Computed values

Task: estimate the r2SCAN + T-matrix and Boltzmann transport result for a substitutional Cr dopant in silicon (neutral defect with 2 unpaired electrons, concentration 1 × 10²⁰ cm⁻³) (remark: this method missed its lab check; leaves out scattering by the defect's spin or reorientation).
Answer: mean phonon-defect scattering rate from the force-constant change alone (1 THz) 0.15 ns⁻¹, mean phonon-defect scattering rate from the force-constant change alone (1.5 THz) 0.81 ns⁻¹, mean phonon-defect scattering rate from the force-constant change alone (2 THz) 3.0 ns⁻¹, mean phonon-defect scattering rate from the force-constant change alone (3 THz) 53 ns⁻¹, mean phonon-defect scattering rate from the force-constant change alone (4 THz) 160 ns⁻¹ and mean phonon-defect scattering rate from the force-constant change alone (6 THz) 100 ns⁻¹